Calculated properties

* A-type promethium(III) oxide: DFT-r2SCAN (remark: 4f moments left out) magnetic moment 0.00 μB per atom
* Ga6Mn6Sc (Amm2): DFT-r2SCAN largest atomic moment 3.32 μB, magnetisation 0.00 T, size of the spin polarisation at Fermi level 0.0 %
* L12 MnNi3 (Pm-3m), transition: Curie: PBE force theorem, Monte Carlo Curie temperature by the force theorem 931 K; vs measured: Curie temperature 470 °C (ordered structure)
* O7PbRb2Ta2 (Fmm2): DFT-r2SCAN magnetic moment 0.00 μB per atom
* GeNbPt (Pnma): the RPA on formation and cohesion (on PBEsol's orbitals) formation energy by the RPA -0.61 eV per atom
* BaAg3(PO4)2 (C2/m): DFT-r2SCAN largest atomic moment 0.41 μB, magnetisation 0.00 T, lead of parallel spins over the best other order -30 meV per magnetic atom
* K2NiF4-type potassium tetrafluorozincate: DFT-HSE06 calculated band gap 6.83 eV
* AsCS2Y4 (I4/mmm): DFT-r2SCAN magnetic moment 0.00 μB per atom
* K2VAsO5 (Pma2): DFT-r2SCAN density 2.97 g/cm³, energy above competing phases 36 meV/atom, cohesive energy 4.73 eV/atom
* Rb3I2 (R32): rev-vdW-DF2 formation energy -1.14 eV per atom
* Li2TlSb (Fm-3m): DFT-PBE formation energy -0.42 eV per atom
* BiNa2S4Y (C2): r2SCAN+rVV10 magnetic moment 0.00 μB per atom
* Ac2MnO6Pd (P21/c): r2SCAN+U calculated least direct gap 0.81 eV
* Cu4FeS5 (P2): DFT-PBE magnetic moment 0.00 μB per atom
* MgNa2O12Si5 (C2): DFT-r2SCAN density 3.32 g/cm³, energy above competing phases 31 meV/atom, cohesive energy 5.93 eV/atom
* KSe2Ti (R-3m): DFT-PBEsol (remark: the magnetic order is undecided) magnetic moment 0.22 μB per atom
* potassium cyanide (R-3m): DFT-r2SCAN formation energy -0.35 eV per atom; vs measured: KCN (Fm-3m): formation enthalpy -26.9 kcal/mol, or -0.3888 eV/atom (298 K)
* ScRu6P4 (P-6m2): DFT-r2SCAN density 8.58 g/cm³, energy above competing phases -5 meV/atom, cohesive energy 5.82 eV/atom, states at Fermi level 0.38 per eV per atom
* KNi3Se6 (P-31m): r2SCAN+rVV10 formation energy -0.48 eV per atom
* CsCuSe3Zr (Cmcm): DFT-PBE density 5.27 g/cm³, cohesive energy 4.20 eV/atom
* FeMgSnZr (F-43m): DFT-r2SCAN formation energy -0.01 eV per atom
* Br5HgRb3 (I4/mcm): r2SCAN+rVV10 formation energy -1.51 eV per atom
* AsLaOSe2 (P21/m): DFT-r2SCAN formation energy -1.77 eV per atom
* Li2NiF4 (P4122): DFT-r2SCAN (remark: the magnetic order is undecided) magnetic moment 0.00 μB per atom